Computed values

## Ca3SnGe5P6 in Cm
HSE06 results
calculated band gap Eg: 0.00 eV

## chalcopyrite CuBSe2, biaxial ε∥ = -3%, (001) plane
HSE06 results
calculated minimum vertical band gap: 2.685 eV
median photon energy of the optical transitions: 6.338 eV
E(ε) − E(0): 14.51 meV/atom
average in-plane stress (tensile positive): -4.521 GPa

## MgPd4O8 in R-3m
MACE-MPA-0 (machine-learned potential) results
lowest optical phonon frequency at Γ (imaginary shown as negative): -115.4 cm-1

## BaBi2O4 in Fd-3m, fixed BaLu2O4 cell
r2SCAN results
calculated minimum vertical band gap: 1.536 eV

## Gd6CoTe2 in P-62m, uniaxially strained by -2% along [0001]
MACE-MPA-0 (machine-learned potential) results
average volume per atom: 26.9 A^3/atom

## ordered GaSe0.75S0.25 in P6_3mc, uniaxially strained by -2.4% along [1-100]
HSE06+D3(BJ) results
calculated band gap Eg: 1.90 eV

## BaRhO6I in P312
HSE06 results
remark: doubtful: two programs disagree under PBEsol
calculated minimum vertical band gap: 3.788 eV

## TaSbRh6 in P4/mmm, uniaxially strained by -3.6% along [110]
HSE06 results
mean density of states in a window of roughly ±0.2 eV centred on EF: 0.412 states/eV per atom
E(ε) − E(0): 26.28 meV/atom
longitudinal stress in uniaxial tension (+) or compression (−): -16.94 GPa

## Ba2Sc3GaO8 in P3
PBEsol results
remark: without LO-TO splitting
highest Γ-point phonon frequency: 875 cm-1

## Ta3N5 in Cmcm, uniaxially strained by -3% along [001]
PBEsol results
orientationally averaged effective hole mass (harmonic average): 0.455 m_e
E(ε) − E(0): 12.78 meV/atom
longitudinal stress in uniaxial tension (+) or compression (−): -10.78 GPa

## VMo2S4Te2 in P3m1, fixed WMo2S4Te2 cell
r2SCAN+D3(BJ) results
mean density of states in a window of roughly ±0.2 eV centred on EF: 0.202 states/eV per atom
spin polarization near the Fermi level: -7.58 %
maximum local spin moment: 1.157 μB

## C5H4N2O3S2 in P-1, under 2 GPa pressure
LDA results
calculated band gap Eg: 2.01 eV

## C8H10 in P21/c
OFR2 results
calculated minimum vertical band gap: 4.381 eV

## 4H-SiC in P63mc, started as P63mc (form 1)
r2SCAN results
enthalpy of formation: -0.36 eV/atom
experiment: formation enthalpy -66.6 kJ/mol (4H)

## Sn2MnSe3S3 in Cm
LDA results
magnetization M: 0.32 Bohr magnetons per atom

## Na2MgGeS4 in I-42m
BLYP+D3 results
enthalpy of formation: -1.29 eV/atom